Simulation summary

CaS2O6, 2D form
functional: LDA
valence band maximum below the vacuum level: 8.3 eV

IrAsTe (Pca21), (010) slab, 12.3 Å film
functional: rev-vdW-DF2
valence band maximum below the vacuum level: 5.2 eV

Ba2InSbO6 (Fm-3m), P substituting for Sb, 1 in 4
functional: DD-RSH-CAM
theoretical widest band gap in the vicinity of the Fermi level: 2.967 eV
theoretical HOMO-LUMO gap: 2.967 eV

Cu11In9 (P2/m), point defect Cd_{In} (site 1 of 5), 1 in 18
functional: BLYP
density of states N(E) averaged over approximately EF ± 0.4 eV: 0.259 states/eV per atom